DFT results

According to PBEsol+SOC, CeNi3B2 (space group P6/mmm) has an electronic density of states near the Fermi level (within about 0.2 eV) of 1.429 states/eV per atom.